DFT results

r²SCAN gives Ag_{Sn} in SnTi3O7 (space group P2_1/m) (1 in 4) a lattice parameter a of 6.565 Å, a unit-cell parameter b of 3.753 Å, a cell parameter along the c axis of 10.74 Å, an average bond length at the dopant site (5 nearest neighbors) of 2.531 Å and a volume change per atom of -0.518 %.
r²SCAN gives Ga24Al8AsN27P4 (space group P3m1) a lattice parameter a of 6.529 Å and a cell parameter along the c axis of 21.52 Å.